Calculated properties

At the GGA-PBEsol level, BaSrIrO4 (Cmcm) shows a formation energy of -2.02 eV per atom. According to AM05, Cd3O2S (Cc) (remark: doubtful: it includes the strain energy of another functional's geometry) has a formation energy of -0.84 eV per atom. At the GGA-PBEsol level, BiCuSrSe3 (#11) shows a formation energy of -0.86 eV per atom. At the GGA-PBEsol level, ordered CoGe1.5Si0.5 (#39) shows a formation energy of -0.30 eV per atom. At the SevenNet-0 (machine-learned potential) level, NiPdSi2 (#11) shows a formation energy of -0.53 eV per atom. According to PET-OMat-S (machine-learned potential), ZnTa8 (#139) has a formation energy of 0.03 eV per atom. At the GGA-PBEsol level, In4AgCu3Te8 (#160) shows a formation energy of -0.18 eV per atom. At the r²SCAN level, Pd4BaB (#62) shows a formation energy of -0.53 eV per atom. At the LDA level, Zn4BeSe3Te2 (#44) (remark: doubtful: it includes the strain energy of another functional's geometry) shows a formation energy of -0.52 eV per atom. According to MACE-MPA-0 (machine-learned potential), Pt2WSi3 (#26) has a formation energy of -0.50 eV per atom. According to GGA-PBEsol, SnPt2MgSr (#119) has a formation energy of -0.79 eV per atom. At the r²SCAN level, AgTl5O2S (#123) shows a formation energy of -0.29 eV per atom. According to MACE-MPA-0 (machine-learned potential), Ga2In3P4Sb (#8) has a formation energy of -0.25 eV per atom. According to SCAN+rVV10, InYO3 (#62) (remark: doubtful: it includes the strain energy of another functional's geometry) has a formation energy of -2.92 eV per atom. At the GGA-PBEsol level, Zr3AuC (Cmcm) shows a formation energy of -0.72 eV per atom. According to rev-vdW-DF2, Al4Ir2Mn (#166) (remark: doubtful: it includes the strain energy of another functional's geometry) has a formation energy of -0.72 eV per atom.